{"formula": "perovskite SrTiO3", "case": "(110) film clamped to the lattice of SrIrO3, space group Cc, pseudocubic axes a ≤ b", "xc": "r²SCAN+rVV10", "remark": "this method missed its lab check; the cell is polar, so this may be a frozen ferroelectric's response; its symmetry isn't settled; r2SCAN+rVV10 missed a lab check of how strain shifts anatase's soft mode; omits the quantum motion that keeps real SrTiO3 non-polar", "soft TO mode frequency for E ∥ a [1/cm]": 39, "frequency of the soft mode polarized along b [1/cm]": 26, "soft-mode frequency ω_s in the c direction [1/cm]": 26, "a-axis soft-mode contribution normalized to the a-axis ionic dielectric constant": 0.52, "ratio of the soft-mode dielectric strength to the ionic permittivity along b": 0.10, "relative weight of the soft mode in the phonon part of the permittivity (E ∥ c)": 0.21}